Calculated properties

- CCHCH$_{2}$CCCH$_{2}$CH$_{2}$CO* → CCHCHCCCH$_{2}$CH$_{2}$CO* + H* on Ir(211): r2SCAN+rVV10//rev-vdW-DF2 (remark: the same calculation in rev-vdW-DF2 missed its lab check) forward barrier E$_{a}$,fwd, referenced to the adsorbed reactant 0.65 eV
- the reaction Mo(CH3C(CH2)(CH3)N)((CH3)3CN)(N(CH3)2)2* → Mo((CH3)3CN)(N(CH3)2)2* + CH3C(CH2)(CH3)N* on Mo(111): optB88-vdW//rev-vdW-DF2 (remark: the same calculation in rev-vdW-DF2 missed its lab check; further bonds break past the saddle) forward barrier E$_{a}$,fwd, referenced to the adsorbed reactant 0.21 eV
- the reaction Ru(cymene)(chd)* → Ru(cyclo[CH2CHCHCHCHCH])(cymene)* + H* on Ru(0001), chd: 1,3-cyclohexadiene, cymene: p-cymene: rev-vdW-DF2 (remark: this method missed its lab check) forward barrier E$_{a}$,fwd, referenced to the adsorbed reactant 0.79 eV, transition-state energy relative to the gas-phase reactant -1.05 eV
- H loss from SiH$_{2}$N(C(CH$_{3}$)(NCH(CH$_{3}$)$_{2}$))(CH(CH$_{3}$)$_{2}$)* to give SiHN(C(CH$_{3}$)(NCH(CH$_{3}$)$_{2}$))(CH(CH$_{3}$)$_{2}$)* + H* on CoSi(100) (Co/Si-terminated): r2SCAN+rVV10//rev-vdW-DF2 (remark: the same calculation in rev-vdW-DF2 missed its lab check; the slab's lower magnetic state isn't used) forward barrier E$_{a}$,fwd, referenced to the adsorbed reactant 0.14 eV
- the reaction W(CH)* → W* + CH* on W(110): RPBE//rev-vdW-DF2 forward barrier E$_{a}$,fwd, referenced to the adsorbed reactant 0.11 eV
- cyclo[CCCHCHCH]* to CHCHCHCC* over Si-terminated NbSi$_{2}$(10-12): r2SCAN+rVV10//rev-vdW-DF2 (remark: the same calculation in rev-vdW-DF2 missed its lab check; the surface itself rearranges) forward barrier E$_{a}$,fwd, referenced to the adsorbed reactant 2.07 eV
- the reaction CH2CHC* → CHCHC* + H* on Ni-terminated δ-Ni2Si(100) (axes b < a < c): optB88-vdW//rev-vdW-DF2 (remark: the same calculation in rev-vdW-DF2 missed its lab check) forward barrier E$_{a}$,fwd, referenced to the adsorbed reactant 0.98 eV
- N$_{2}$_ad → 2 N_ad on Rh(111) with a preadsorbed N layer of 6.0 atoms nm⁻², 1.01 nm² cell: optB88-vdW//rev-vdW-DF2 (remark: the same calculation in rev-vdW-DF2 missed its lab check on clean surfaces' barriers; the layer has a lower arrangement that the search missed) forward barrier E$_{a}$,fwd, referenced to the adsorbed reactant 3.15 eV, transition-state energy relative to the gas-phase reactant 2.58 eV, change in apparent activation energy relative to the clean surface, both measured from the gas phase 0.87 eV